crystal, space group, system, theory, remark, result
substitutional Ge on the Mo site in freestanding 2H-MoS₂ monolayer, -, -, HSE, "such sites, shapes and spins missed their lab check", net Bader charge of Ge in the -1 charge state 1.41 e; total spin magnetization for charge state -2 0.0 μB; nearest-neighbor Ge–S distance in charge state -2 2.39 Å; net Bader charge of Ge in the -2 charge state 1.44 e
3C-SiC, "F4̄3m, No. 216", germanium on the carbon site (GeC), r²SCAN, -, "net atomic charge of Ge from Bader analysis, defect charge state +1 -1.84 e; net atomic charge of Ge from Bader analysis, defect charge state 0 -2.17 e"
monoclinic Al₇ScN₈, "Cm, No. 8", "germanium on the scandium site (GeSc), an ordered alloy", r²SCAN, this charge state isn't settled, "net atomic charge of Ge from Bader analysis, defect charge state +1 2.07 e; net atomic charge of Ge from Bader analysis, defect charge state -1 1.00 e"
2H-MoSe2, P63/mmc, Ge on Se's site, r2SCAN+rVV10, this charge state isn't settled, "net atomic charge of Ge from Bader analysis, defect charge state 0 -0.01 e"